LaC6O in P-3m1 by DFT-r2SCAN → V/N 11.1 Å^3/atom
Mg2ZnP2 in P3m1 by r²SCANh, of the electrons alone, at long wavelengths → linear birefringence 0.072, real part of the refractive index 2.969
Ga2Te3 in Imm2 by r²SCAN+rVV10 → bulk modulus B_0 30 GPa
CsW2(NO2)F14 in P-1 by r²SCAN+rVV10 → bulk modulus B_0 20 GPa
(As2)(S6)2(As4O6)2 in R-3m, gap: HSE06, wavelength: 589, thickness: 500 by an independent-particle absorption spectrum (r²SCAN, shifted to HSE06's gap) → theoretical energy of the absorption threshold above the fundamental gap 0.61 eV, refractive index at 589 nm 2.19, optical anisotropy Δn (589 nm) 0.009
Tl2Ti2O7 in P21/c by DFT-r2SCAN → ΔE_f -2.16 eV/atom
MgSnSb2 in I-42d, temperature: 300 by Boltzmann equation in r²SCAN → directionally averaged lattice thermal conductivity κ_L at room temperature from the r2SCAN phonon BTE 9.77 W/m-K, 300 K lattice thermal conductivity (LTC) in the lowest-κ direction from r2SCAN Boltzmann transport calculations 9.66 W/m-K, anisotropy factor κ_lat(max)/κ_lat(min) at room temperature from the BTE with the r2SCAN meta-GGA 1.04, mean phonon Γ/ω at room temperature (r2SCAN BTE) 0.89 %, fraction of the phonon thermal conductivity carried by interband tunneling at room temperature (r2SCAN BTE) 0.80 %
Ca3Co4Ge4 in I-43m, double counting: fixed, bands: r2scan, kelvin: 600, wavelength: 5000 by r²SCAN+DMFT at 600 K with a fixed double counting → PM-phase bandgap E_g in the DMFT calculation of optical spectra 0.0 eV, reflectivity at 5000 nm (DMFT) 80 %, DMFT absorption coefficient at 5000 nm 22.3 per μm, ratio of DMFT to DFT optical spectral weight up to 0.5 eV 96 %, solar-weighted absorptance of a smooth, flat surface from dynamical mean-field theory 48 %, visible light transmittance of a 10 nm metal film (DMFT) 28 %